First-principles data

When the reaction MoF2* → MoF* + F* on Mo(110) precovered with 10.7 C per nm² (1.12 nm² cell) is calculated with harmonic transition-state theory on rev-vdW-DF2 (remark: this method missed its lab check on clean surfaces' barriers; the surface itself rearranges; the layer rearranges into a lower form than its reference; the layer has a lower arrangement that the search missed; the layer rearranges into a higher form than its reference, and a lower one may exist; may include a further rebuilding of the surface; the saddle is mainly another motion than the bond's breaking), the log10 of the backward rate constant in site⁻¹ s⁻¹ at 300 °C and unit coverages is 11.3. We ran PBEsol ΔSCF on r²SCAN+rVV10 geometries on a surface Si atom (bonded to H and 3 Si; 1.0 Å below the adsorbate-free surface's top heavy atom) beside reacted H2O2 (split into 2 × OH (on Si)) on Si(111) with a full monolayer of H, one bound to each top Si atom (coverage 0.87 per nm²) (remark: other products may be lower) and found that its Si 2p3/2 BE (vs. E_vac of the adsorbate-free surface, one-point calibration to experiment) is 104.16 eV and its Si 2p3/2 core-level shift with respect to the substrate line is 0.03 eV. When the complex formed by germanium at the aluminum position and a nitrogen interstitial in wurtzite AlN (charge -2, atom: Al with 5 N at 1.85 to 2.03 Å, 2.0 Å from the defect) is calculated with PBEsol ΔSCF on r²SCAN geometries (remark: such values missed their lab check, which had only other elements), the Al 2p core-level shift (CLS) referenced to the ideal bulk crystal is -1.35 eV. When oxygen at the nitrogen position in beta-Si₃N₄ (on the N site with 3 Si neighbours at a mean 1.74 Å, net spin 1 μB at charge -2 and 0 μB at charge -3, in a metastable form at charge -2) is calculated with DD-r²SCAN (remark: it has rearranged away from the named sites; one charge is never the lowest (negative U)), the ΔQ (-2/-3) is 1.47 amu^½ Å and the peak atomic displacement for the -2/-3 charge-state pair is 0.19 Å. We ran DFT-r2SCAN on a vacancy of O next to a vacancy of O in InGaZnO4 [P2/m] (with its cations ordered, on the O site with 2 Ga + 2 Zn neighbours at a mean 1.99 Å and the O site with 2 Ga + 2 Zn neighbours at a mean 1.99 Å, net spin 1 μB at charge +1 and 0 μB at charge 0, in a metastable form at charge +1) (remark: one charge is never the lowest (negative U); such values missed their lab check) and found that its E_rel (q = +1, from the q = 0 geometry) is 0.94 eV, its electron–phonon coupling strength (Huang–Rhys factor) in charge state +1, from the geometry of charge state 0 is 60, its 1D effective phonon energy ħΩ, charge +1, +1/0 CCD is 12 meV, its E_rel (q = 0, from the q = +1 geometry) is 0.97 eV, its electron–phonon coupling strength (Huang–Rhys factor) in charge state 0, from the geometry of charge state +1 is 53 and its 1D effective phonon energy ħΩ, charge 0, +1/0 CCD is 14 meV. We ran transition-state theory on HSE06-D3(BJ)//r²SCAN+rVV10 on the reaction O-H* + MoO2Cl2 → O-MoO2Cl* + HCl at a full inhibitor layer of 1,2,4-triazole (bound by triazole + OH* → C2H2N3* + H2O; 3.4 per nm²), less one molecule per cell, on amorphous SiO₂ with 4.1 OH/nm² (1.45 nm² cell, gas at 10 Pa) (remark: not checked against measurements; one patch of a glass that a learned potential made; the slab has a lower form; with estimated vibrations) and found that its base-10 logarithm of the per-site net rate in s⁻¹ at 250 °C, assuming no competing reactions is 1.5, its base-10 logarithm of the per-site net rate in s⁻¹ at 400 °C, assuming no competing reactions is 1.1 and its base-10 logarithm of the per-site net rate in s⁻¹ at 550 °C, assuming no competing reactions is 0.8. When PO_ads on platinum (111) is calculated with rev-vdW-DF2, the shortest interfacial P–Pt bond, adsorbate P to surface Pt is 2.26 Å and the adsorbate O–P bond length is 1.48 Å. We ran r²SCAN+rVV10//rev-vdW-DF2 on the reaction SiH2F* → SiH2* + F* on Ru(0001) (remark: not checked against measurements) and found that its reaction energy for separately adsorbed reactants and products is 1.11 eV. We ran DFT-HSE06 on B on Al's site in α-AlF3 [R-3c] and found that its emission FWHM at room temperature for electron capture in charge state +1 is 1.04 eV. We ran HSE06 at r²SCAN's lattice on a vacancy of Hf next to interstitial H in HfO2 [Pca21] (charge -3, C1 symmetry, local vibrational mode: the 2nd highest of 2, a bend or wag of H across its bond to O) and found that its harmonic vibrational frequency is 882 1/cm. When the elementary step SiH₃SiH₂* → SiH₃* + SiH₂* on Si-terminated IrSi(011) (b < a < c setting) is calculated with harmonic transition-state theory on RPBE//rev-vdW-DF2 (remark: further bonds break past the saddle), the log10 of the backward rate constant in site⁻¹ s⁻¹ at 300 °C and unit coverages is 1.4. We ran HISS on substitutional chromium in diamond-cubic Ge [#227] (net spin 3 μB at charge -1 and 4 μB at charge -2) (remark: this level is far from its measurements; such values missed their lab check) and found that its E_rel (q = -1, from the q = -2 geometry) is 0.12 eV, its electron–phonon coupling strength (Huang–Rhys factor) in charge state -1, from the geometry of charge state -2 is 11, its 1D effective phonon energy ħΩ, charge -1, -1/-2 CCD is 11 meV, its E_rel (q = -2, from the q = -1 geometry) is 0.09 eV, its electron–phonon coupling strength (Huang–Rhys factor) in charge state -2, from the geometry of charge state -1 is 9.6 and its 1D effective phonon energy ħΩ, charge -2, -1/-2 CCD is 10 meV. We ran RPBE//rev-vdW-DF2 on the reaction tmm* → CH2C(CH)CH2* + H* on Al-terminated θ-CuAl2(001) (tmm: trimethylenemethane) (remark: not checked against measurements; the surface itself rearranges) and found that its reaction energy for separately adsorbed reactants and products is 0.81 eV. We ran LAK on r²SCAN geometries on a Ga atom (with a share of the trapped electrons; neighbours O at 1.84, 1.96 and 2.03 Å; nearest metal Zn at 2.53 Å; 1.61 Å from the defect) at an O vacancy (charge 0; the missing O was bonded to 1 In, 1 Ga and 1 Zn; nearest metals Zn at 1.5 Å, Ga at 1.6 Å, In at 2.5 Å, Ga at 3.1 Å and Ga at 3.1 Å) in amorphous In-Ga-Zn oxide (In:Ga:Zn = 1:3:2) (remark: such values missed their lab check; a learned potential made the glass) and found that its nuclear quadrupole coupling constant C_Q of ⁷¹Ga is -26.3 MHz and its electric field gradient asymmetry parameter is 0.81. When an interstitial In atom in hydrogenated amorphous carbon (a-C:H) containing 36 at.% H (Fermi level at mid-gap) is calculated with r²SCAN+rVV10 on r²SCAN geometries (remark: not checked against measurements; the glass is a bond-switching model; the cell was lower at charge 0, which isn't counted), the thermodynamically stable charge state is 1 e. When gaseous FeO2⁺ (quartet, rearranged, cation of: iron dioxide) is calculated with ωB97X-D3(BJ) (remark: lacks the spin-orbit correction), the shortest d(Fe–O) is 1.920 Å and the O–Fe–O interatomic angle is 39 degrees. When the gas-phase dissociative electron attachment e⁻ + GaCl2(NSi2H6) → GaCl(NSi2H6) + Cl⁻ is calculated with B2GP-PLYP-D3(BJ)//ωB97X-D3(BJ) (remark: not checked against measurements), the thermochemical threshold Eth(0 K) is 0.74 eV. When decomposition of adsorbed CH₃CCHCCH₂ to adsorbed CH₃CCH and adsorbed CH₂C on Al/Rh-terminated RhAl(110) is calculated with harmonic transition-state theory on r²SCAN+rVV10//rev-vdW-DF2 (remark: the same calculation in rev-vdW-DF2 missed its lab check on barriers; the barrier may be too low, as DFT didn't follow the whole path), the log10 k_fwd (s⁻¹) at 200 °C is -0.1, the log10 k_fwd (s⁻¹) at 300 °C is 2.3, the log10 k_fwd (s⁻¹) at 400 °C is 4.0 and the log10 of the backward rate constant in site⁻¹ s⁻¹ at 300 °C and unit coverages is 2.9. When Ge on Ga's site with added H near the interface of amorphous HfO2 on amorphous InGa3Zn2O8 (3.3 Å into the amorphous InGa3Zn2O8 from interface 1) is calculated with DFT-r2SCAN (remark: one site in one model; includes a wider rearrangement of the stack; not checked against measurements), the ΔE_pass relative to H₂ molecules, EF at mid-gap of a-InGa₃Zn₂O₈ (negative = exothermic) is -1.56 eV. When the gas-phase dissociative electron attachment e⁻ + SiEtCl3 → SiEtCl2 + Cl⁻ is calculated with ωB97M-V//ωB97X-D3(BJ) (remark: not checked against measurements), the thermochemical threshold Eth(0 K) is 1.30 eV. We ran r²SCAN+rVV10 on the Ir(111)/Pca2_1-Hf₀.₅Zr₀.₅O₂(111)/Ir(111) junction in short circuit (4 cation planes thick, ordered alloy, fcc Ir strained to fit the film, abrupt single-domain model, polarization counted from cubic fluorite) (remark: not checked against measurements) and found that its bulk ⟨Δz⟩ (mean out-of-plane polar cation–anion offset) is 0.17 Å. When the intermediate in the aqueous cleavage of the Si-N bond of Si(OH)3-N(SiH3)2 (a cluster model of silicon nitride) by NH2O⁻ (3 further explicit waters, etchant at 1 mol/L, associative path; at this point: adduct) is calculated with ωB97M-V/SMD//B3LYP-D4, the Wiberg bond index (WBI) for the Si-N bond to the departing group is 0.68, the IAO partial charge of the central Si is 1.81 e and the IAO atomic charge on the departing N atom is -1.33 e. When an ordered monolayer of the sulfonic acid C18H38O3S (R-SO3H → RSO3* + H*, R = octadecyl, H* on a surface anion) on pristine Cu₂O(111) (4.84 molecules per nm², 3 per cell) is calculated with rev-vdW-DF2 (remark: this kind of calculation missed its lab check; such changes were mostly too negative; a non-stoichiometric surface may be more stable; not every molecule is bonded to the surface; protons moved, so the layer isn't quite the equation's product; includes a rearrangement of the surface), the coating-induced vacuum level shift without band bending is -1.43 eV. We ran transition-state theory on ωB97M-V//r²SCAN+rVV10 on the reaction O-H* + GeCl4 → O-GeCl3* + HCl on amorphous Al2O3 with 7.2 OH per nm² (1.11 nm² cell, gas at 10 Pa) (remark: not checked against measurements; one patch of a glass that a learned potential made; the slab has a lower form) and found that its Arrhenius activation energy for desorption of the gaseous product at 250 °C is 0.32 eV and its decadic logarithm of the rate constant for release of the gaseous product from the surface in s⁻¹ at 250 °C is 11.4.